{"formula": "hexagonal InCu", "sg": "#194", "xc": "BEEF-vdW", "volume [Å3/atom]": 20}
{"formula": "trigonal MgZn5Se4Te2", "sg": "#156", "xc": "PET-OMat-S (machine-learned potential)", "G_VRH [GPa]": 20.74, "Young's modulus (Voigt–Reuss–Hill average) [GPa]": 54.40, "elastic stiffness coefficient c11 [GPa]": 79.39, "elastic stiffness coefficient c12 [GPa]": 36.73, "elastic stiffness coefficient c13 [GPa]": 27.08, "elastic stiffness coefficient c33 [GPa]": 91.89}